First-principles data

Q: What does HSE06 ΔSCF on r2SCAN+rVV10 geometries give for a C atom (in C6H17HfN3; bonded to 3 H and N; 3.3 Å above the adsorbate-free surface's top heavy atom; one of 2 alike) of reacted Hf(NMe2)4 (split into C6H17HfN3 (on N and Si), H (on N) and C2H6N (on Si)) on adsorbate-free β-Si<sub>3</sub>N<sub>4</sub>(10-10) (adsorbed at a surface density of 0.76 × 10¹⁴ per cm²) (remark: not checked against measurements; other products may be lower)?
A: The C 1s core-level shift (CLS) vs. C bonded to 3 H and N in gas-phase TDMAH, averaged over 8 such atoms is 0.67 eV.